Computed values

With ωB97X-D3(BJ), we obtain for gaseous InMe3(NCMe)⁺ (doublet, cation of: (acetonitrile)trimethylindium) a maximum Hirshfeld spin on an individual methyl ligand of 0.80 and a Hirshfeld spin population on the acetonitrile ligand of 0.00.

With ωB97X-D3(BJ), we obtain for gaseous SnMe3(NMe2)⁻ (doublet, anion of: (dimethylamido)trimethyltin) (remark: the ion is at best metastable) a maximum Hirshfeld spin on an individual methyl ligand of 0.22 and a Hirshfeld spin population on the dimethylamido ligand of 0.26.

With ωB97X-D3(BJ), we obtain for gaseous GaMe2Ph⁺ (doublet, cation of: dimethyl(phenyl)gallium) a maximum Hirshfeld spin on an individual methyl ligand of 0.07 and a Hirshfeld spin population on the phenyl ligand of 0.85.

With ωB97X-D3(BJ), we obtain for gaseous AlMe3(thf)⁺ (doublet, cation of: trimethyl(tetrahydrofuran)aluminium) a maximum Hirshfeld spin on an individual methyl ligand of 0.77 and a Hirshfeld spin population on the tetrahydrofuran ligand of 0.01.

Calculations on gaseous ZnMe2(PMe3)⁺ (doublet, cation of: dimethyl(trimethylphosphine)zinc) with ωB97X-D3(BJ) yield a maximum Hirshfeld spin on an individual methyl ligand of 0.76 and a Hirshfeld α − β electron population of the P(CH₃)₃ ligand of 0.03.